DFT results

compound; symmetry; system; functional; result
ordered Mg0.5Zn0.5O; No. 166; -; DFT-PBEsol; energy of formation -2.11 eV per atom
ordered TiW0.5Mo0.5Cr; No. 12; -; rVV10; density of states within about 0.2 eV of the Fermi level 0.568 states/eV per atom
Sn1 Te8 V1 W2; No. 156; -; rev-vdW-DF2; net moment 0.06 μB per atom
Co2MnNi6; C2/m; -; PBEsol+DMFT; "largest lasting moment of a d shell in the paramagnet 3.358 μB; largest instantaneous moment of a d shell 3.564 μB"
Ca2 Mn1 O3; No. 71; -; WC; net moment 0.00 μB per atom
Co1 Ir3; No. 221; (001) biaxial strain, ε = -1.2%; SCAN+rVV10; "density of states within about 0.2 eV of the Fermi level 1.196 states/eV per atom; mean Fermi velocity 4.517 10⁵ m/s; energy relative to the unstrained cell 8.536 meV/atom; mean in-plane stress, positive in tension -9.174 GPa"
Ag5 Al4; No. 2; -1.5% uniaxial deformation along [001]; SevenNet-0 (machine-learned potential); "energy relative to the unstrained cell 0.669 meV/atom; uniaxial stress, positive in tension -0.845 GPa"
AgAlSiSe4; I-4; -; SCAN; volume 24.5 Å³ per atom